Formula & Symmetry & Theory & Result \\
\hline
rhombohedral B2 La1 O6 Rh1 & R-3, no. 148 & r2SCAN meta-GGA & per cent change in a-axis length for a unit-cell volume change of 1 per cent 0.18; percent c-axis strain at 1% volumetric strain 0.63 \\
C3H5LiO2 & P21/c & r²SCAN+rVV10 & per cent change in a-axis length for a unit-cell volume change of 1 per cent 0.33; percent change in lattice parameter b per 1% change in volume 0.15; percent c-axis strain at 1% volumetric strain 0.52 \\
tetragonal B4 Nd1 Rh4 & P4$_2$/nmc, no. 137 & r2SCAN meta-GGA & per cent change in a-axis length for a unit-cell volume change of 1 per cent 0.32; percent c-axis strain at 1% volumetric strain 0.36 \\
orthorhombic Al2 Ca1 Se4 & Cccm, no. 66 & r²SCAN+rVV10 & per cent change in a-axis length for a unit-cell volume change of 1 per cent 0.18; percent change in lattice parameter b per 1% change in volume 0.43; percent c-axis strain at 1% volumetric strain 0.39 \\
NiAs-type titanium arsenide & - & r2SCAN meta-GGA & per cent change in a-axis length for a unit-cell volume change of 1 per cent 0.42; percent c-axis strain at 1% volumetric strain 0.16 \\
tetragonal As2 Eu1 Ni2 & I4/mmm, no. 139 & r2SCAN meta-GGA & per cent change in a-axis length for a unit-cell volume change of 1 per cent 0.25; percent c-axis strain at 1% volumetric strain 0.50 \\
orthorhombic Ca1 In1 Pd1 & Pnma, no. 62 & r2SCAN meta-GGA & per cent change in a-axis length for a unit-cell volume change of 1 per cent 0.46; percent change in lattice parameter b per 1% change in volume 0.32; percent c-axis strain at 1% volumetric strain 0.22 \\
monoclinic CoC$_6$O$_2$N$_6$H$_8$ & C2/m, no. 12 & r²SCAN+rVV10 & per cent change in a-axis length for a unit-cell volume change of 1 per cent 0.71; percent change in lattice parameter b per 1% change in volume 0.08; percent c-axis strain at 1% volumetric strain 0.32 \\
rooseveltite (bismuth arsenate) & - & r2SCAN meta-GGA & per cent change in a-axis length for a unit-cell volume change of 1 per cent 0.19; percent change in lattice parameter b per 1% change in volume 0.55; percent c-axis strain at 1% volumetric strain 0.10 \\
orthorhombic Pt2 Sc1 Si1 & Cmcm, no. 63 & r2SCAN meta-GGA & per cent change in a-axis length for a unit-cell volume change of 1 per cent 0.36; percent change in lattice parameter b per 1% change in volume 0.40; percent c-axis strain at 1% volumetric strain 0.24 \\
orthorhombic Ge5 N2 Sr6 & Pmmn, no. 59 & r2SCAN meta-GGA & per cent change in a-axis length for a unit-cell volume change of 1 per cent 0.31; percent change in lattice parameter b per 1% change in volume 0.32; percent c-axis strain at 1% volumetric strain 0.38 \\
CaP3 & P-1 & r2SCAN meta-GGA & per cent change in a-axis length for a unit-cell volume change of 1 per cent 0.23; percent change in lattice parameter b per 1% change in volume 0.52; percent c-axis strain at 1% volumetric strain 0.31 \\
tetragonal Na1 O2 Pr1 & I4$_1$/amd, no. 141 & r2SCAN meta-GGA & per cent change in a-axis length for a unit-cell volume change of 1 per cent 0.08; percent c-axis strain at 1% volumetric strain 0.83 \\
orthorhombic Mg1 O5 Te2 & Pbcn, no. 60 & r2SCAN meta-GGA & per cent change in a-axis length for a unit-cell volume change of 1 per cent 0.31; percent change in lattice parameter b per 1% change in volume 0.33; percent c-axis strain at 1% volumetric strain 0.36 \\
SrAu3Ge & P4/nmm & r2SCAN meta-GGA & per cent change in a-axis length for a unit-cell volume change of 1 per cent 0.49; percent c-axis strain at 1% volumetric strain 0.02 \\
marcasite-type chromium diantimonide & - & r2SCAN meta-GGA & per cent change in a-axis length for a unit-cell volume change of 1 per cent 0.29; percent change in lattice parameter b per 1% change in volume 0.32; percent c-axis strain at 1% volumetric strain 0.38 \\
γ-titanium aluminide & - & r2SCAN meta-GGA & per cent change in a-axis length for a unit-cell volume change of 1 per cent 0.31; percent c-axis strain at 1% volumetric strain 0.38 \\
orthorhombic In1 Pd1 Sr1 & Pnma, no. 62 & r2SCAN meta-GGA & per cent change in a-axis length for a unit-cell volume change of 1 per cent 0.39; percent change in lattice parameter b per 1% change in volume 0.31; percent c-axis strain at 1% volumetric strain 0.30 \\
orthorhombic sodium magnesium hydride (NaMgH$_3$) & Pnma, no. 62 & r2SCAN meta-GGA & per cent change in a-axis length for a unit-cell volume change of 1 per cent 0.33; percent change in lattice parameter b per 1% change in volume 0.34; percent c-axis strain at 1% volumetric strain 0.33 \\
monoclinic C7 Y4 & P2$_1$/c, no. 14 & r2SCAN meta-GGA & per cent change in a-axis length for a unit-cell volume change of 1 per cent 0.39; percent change in lattice parameter b per 1% change in volume 0.23; percent c-axis strain at 1% volumetric strain 0.39 \\
hexagonal YGaO$_3$ & P6$_3$cm, no. 185 & r2SCAN meta-GGA & per cent change in a-axis length for a unit-cell volume change of 1 per cent 0.43; percent c-axis strain at 1% volumetric strain 0.14 \\
CaBPO5 & P3121 & r2SCAN meta-GGA & per cent change in a-axis length for a unit-cell volume change of 1 per cent 0.34; percent c-axis strain at 1% volumetric strain 0.33 \\
BeSnAsP & Cc & r2SCAN meta-GGA & per cent change in a-axis length for a unit-cell volume change of 1 per cent 0.33; percent change in lattice parameter b per 1% change in volume 0.34; percent c-axis strain at 1% volumetric strain 0.33 \\
hexagonal Al$_4$SiC$_4$ & - & r2SCAN meta-GGA & per cent change in a-axis length for a unit-cell volume change of 1 per cent 0.32; percent c-axis strain at 1% volumetric strain 0.36 \\
V3S & I-42m & r2SCAN meta-GGA & per cent change in a-axis length for a unit-cell volume change of 1 per cent 0.37; percent c-axis strain at 1% volumetric strain 0.26 \\
Zr4Al3 & P6/mmm & r2SCAN meta-GGA & per cent change in a-axis length for a unit-cell volume change of 1 per cent 0.33; percent c-axis strain at 1% volumetric strain 0.34 \\
RbTmS2 & R-3m & r²SCAN+rVV10 & per cent change in a-axis length for a unit-cell volume change of 1 per cent 0.33; percent c-axis strain at 1% volumetric strain 0.34 \\
monoclinic calcium orthotellurate (Ca$_3$TeO$_6$) & P2$_1$/c, no. 14 & r2SCAN meta-GGA & per cent change in a-axis length for a unit-cell volume change of 1 per cent 0.34; percent change in lattice parameter b per 1% change in volume 0.28; percent c-axis strain at 1% volumetric strain 0.39 \\
delafossite AgScO$_2$ & R-3m, no. 166 & r2SCAN meta-GGA & per cent change in a-axis length for a unit-cell volume change of 1 per cent 0.41; percent c-axis strain at 1% volumetric strain 0.18 \\
trigonal Ge4 Ir1 & P3$_1$21, no. 152 & r2SCAN meta-GGA & per cent change in a-axis length for a unit-cell volume change of 1 per cent 0.35; percent c-axis strain at 1% volumetric strain 0.30 \\
β-Ta$_3$Ge & - & r2SCAN meta-GGA & per cent change in a-axis length for a unit-cell volume change of 1 per cent 0.32; percent c-axis strain at 1% volumetric strain 0.37 \\
KSb2 & C2/m & r²SCAN+rVV10 & per cent change in a-axis length for a unit-cell volume change of 1 per cent 0.47; percent change in lattice parameter b per 1% change in volume 0.14; percent c-axis strain at 1% volumetric strain 0.40 \\